{"formula": "monoclinic HfO2", "sg": "P2_1/c", "case": "W_Hf-S_O, charge -1, spin 3/2, on the O site with 3 Hf at a mean 2.08 Å, about C1 symmetry, nucleus: Hf with 7 O at 1.99 to 2.28 Å, 3.84 Å from the atom with the most spin", "xc": "PBEsol on HSE06 geometries", "remark": "hardly checked against measurements for such a metal; the isotropic part lacks core polarization", "¹⁷⁷Hf Fermi contact hyperfine interaction [MHz]": 5.87, "dipolar ¹⁷⁷Hf hyperfine coupling constant T (A∥ = a_iso + 2T) [MHz]": -0.53}